crystal; symmetry; system; theory; remark; result
MgLa3AlS7; P63; Cl substituting for S (site 3 of 3), 1 in 14; r2SCAN+rVV10; doubtful; "total spin magnetic moment of the cell 0.325 μ_B; max. atomic spin moment m_s 0.031 μ_B"
orthorhombic ordered Cd0.75Zn0.25S; Amm2; V_Cd^0 (site 1 of 2), 32-atom cell; HSE06; -; "total spin magnetic moment of the cell 2 μ_B; max. atomic spin moment m_s 0.345 μ_B"
MgVI4; R-3m; Sr substituting for Mg, 1 in 4; LDA; -; "total spin magnetic moment of the cell 12 μ_B; max. atomic spin moment m_s 2.854 μ_B"
w-BN; P63mc; Ni_B, 1 in 36; r2SCAN; -; "total spin magnetic moment of the cell 3 μ_B; max. atomic spin moment m_s 1.599 μ_B"
trigonal Ga8TeSe4S3; P3m1; Ga_Se^0 (site 2 of 4), 48-atom cell; mBEEF; doubtful: the moment doesn't fit the electron count, so bands are partly filled on this k-mesh; "total spin magnetic moment of the cell 0.889 μ_B; max. atomic spin moment m_s 0.163 μ_B"
tetragonal BPSe4; I-4; H_i^0, 30-atom cell; PBEsol; -; "total spin magnetic moment of the cell 1 μ_B; max. atomic spin moment m_s 0.132 μ_B"
orthorhombic Al4ZrTiO10; Amm2; V_Al^0 (site 2 of 2), 48-atom cell; r2SCAN; -; "total spin magnetic moment of the cell 3 μ_B; max. atomic spin moment m_s 0.685 μ_B"
monoclinic H2Cu3O2F4; P21/c; V_O^0, 44-atom cell; r2SCAN+D3(BJ); not the ground state; "total spin magnetic moment of the cell 10 μ_B; max. atomic spin moment m_s 0.743 μ_B"
Pb5SnSe3Te3; Cm; neutral Sn-on-Te antisite (site 1 of 3), 36-atom cell; r2SCAN; doubtful: the moment doesn't fit the electron count, so bands are partly filled on this k-mesh; "total spin magnetic moment of the cell 0.782 μ_B; max. atomic spin moment m_s 0.162 μ_B"
β-GaSe; P63/mmc; Cr substituting for Ga, 1 in 16; r2SCAN+D3(BJ); doubtful: the moment doesn't fit the electron count, so bands are partly filled on this k-mesh; "total spin magnetic moment of the cell 3.204 μ_B; max. atomic spin moment m_s 3.400 μ_B"
CsCO3; R-3c; neutral C vacancy, 40-atom cell; B3LYP; doubtful; total spin magnetic moment of the cell 6 μ_B
tetragonal Sr8AuP5; I-4; O_P (site 2 of 2), 1 in 10; r2SCAN; -; "total spin magnetic moment of the cell 1 μ_B; max. atomic spin moment m_s 0.117 μ_B"